Computed values

According to HSE06, hafnium in place of silicon close to where SiO2 meets the polar surfaces of the 4H polytype of SiC (2.5 Å into the amorphous SiO2 from interface 2, the C face, (000-1), of 4H-SiC against SiO2, at a site bonded to 1 C + 3 O) (remark: one site in one model; its rebonding leaves an atom further out short of a bond) has a net spin magnetic moment in charge state 0 of 0.00 μB, a shortest bond length of the Hf atom, to O, charge state 0 of 1.891 Å and an intrinsic atomic orbital (IAO) partial charge of Hf in charge state 0 of 1.67 e.